Simulation summary

K2GaCl5 in I4mm; DFT (PBEsol); E_form -1.59 eV/atom
Tl3Ga3SeS2Te3 in P1; HSE06+D3(BJ); average volume per atom 25.9 Å³/atom
Sr2SnTe3 in Immm; DFT (r2SCAN); directionally averaged hole effective mass (harmonic mean) 0.388 m0
BaIBr in Pnma; rev-vdW-DF2; average volume per atom 38.1 Å³/atom
Ti2ZnN MAX phase; CHGNet 0.3.0 (machine-learned potential) (remark: without LO-TO splitting); highest optical phonon frequency at Γ 355 1/cm
CdZn2Se3 in P3m1, pressure: 3 GPa; PET-OMAD-S (machine-learned potential); average volume per atom 23.1 Å³/atom
Cs2SrI3Cl in Immm; DFT (r2SCAN); CBM effective mass 0.36 m0
ordered Ti0.75Zr0.25C in P-6m2; DFT (r2SCAN); average volume per atom 10.8 Å³/atom
NaRhSSe in R3m; DFT (r2SCAN); ρ 5.126 g/cm3; mean NN distance 2.545 angstrom; cell parameter a 3.685 angstrom; cell length c 19.58 angstrom; Rh-site bond length averaged over the 6 nearest neighbours 2.461 angstrom
Zr3N2 in R-3m; DFT (PBEsol); softest optical mode frequency at q = 0 (negative if unstable) 94.09 1/cm
Hf2ZrRh in P4/mmm, +0.8% uniaxial strain along [110]; r²SCAN+SOC; average volume per atom 19.8 Å³/atom
chalcopyrite copper gallium telluride; DFT-LDA; average volume per atom 26.1 Å³/atom
ordered AlP0.75As0.25 in P-4m2, ε_[100] = -0.8%, uniaxial; PET-OMat-S (machine-learned potential); isotropic average of the lattice thermal conductivity tensor at room temperature 43.26 W m⁻¹ K⁻¹; in-plane (⊥ c) lattice thermal conductivity at room temperature 49.29 W m⁻¹ K⁻¹; c-axis lattice thermal conductivity at room temperature 31.20 W m⁻¹ K⁻¹; mean κ_lat of the monoisotopic crystal at room temperature 43.26 W m⁻¹ K⁻¹
KIrS2 in R3m, ε_[0001] = +3%, uniaxial; GW (G₀W₀@HSE06); computed minimum direct band gap 2.563 eV
BaYAu2 in P4/mmm, at the lattice parameters of BaCaAu2; DFT (PBEsol); electrical resistivity at 300 K 28.3 μΩ·cm
ZrAuGa in P63mc; DFT (PBEsol); in-plane ρλ product 32.17 10⁻¹⁶ Ω m²; c-axis resistivity–mean free path product 28.86 10⁻¹⁶ Ω m²; Hill-averaged Poisson ratio 0.284; speed of sound (longitudinal, polycrystalline) 4.571 km s⁻¹; polycrystalline transverse sound velocity 2.509 km s⁻¹; Debye temperature from elastic constants 317.1 K